formula  symmetry  case  functional  remark  electron affinity [eV]
Ag2Ca3F8(100) slab  P2/m  thickness t = 13.3 Å  vdW-DF3-opt1  -  3.97
ordered Si0.5Sn0.5(100) slab  Pmna  8.3 Å film with H-terminated surfaces  r²SCAN+rVV10  -  3.73
In2CuAsTe2(100) slab  I-4m2  thickness t = 8.7 Å  GAM  -  4.00
FeAgCs2Cl6(110) slab  Fm-3m  thickness t = 7.1 Å  r2SCAN  not the ground state  5.32